Simulation summary

## rhombohedral perovskite lanthanum aluminate, (Mg(Al)–Mg(Al)) defect complex
HSE06 hybrid DFT results
remark: the host may rearrange around Mg_Al–Mg_Al(0); a level of Mg_Al–Mg_Al may be missing
complex binding energy ((Mg(Al)-Mg(Al)) (q = 0) formed from Mg(Al) (q = 0) + Mg(Al) (q = 0), energy cost of separating the pair): 0.45 eV